RPBE on r2SCAN geometries gives the point defect Re_Al in Al1 Os1 (Pm-3m, cubic) (chemical-potential range limited by precipitation of the pure elements or by vacancies forming spontaneously, without other compounds as competing phases) (remark: not checked against measurements) a solution energy (Os-rich, Re from bulk Re) of 0.18 eV and a solution energy (Al-rich, Re from bulk Re) of 0.91 eV.
TASK predicts that a V_N–H pair near the Si3N4/Al0.25Ga0.75N heterointerface on the polar faces (1.4 Å from the N-face Al0.25Ga0.75N (000-1) interface (interface 2) into the amorphous Si3N4) (remark: one site in one model; one charge is only metastable; the same calculation in HSE06 missed its lab check) has a transition level above valence band of Al0.25Ga0.75N (+1/0) of 0.27 eV.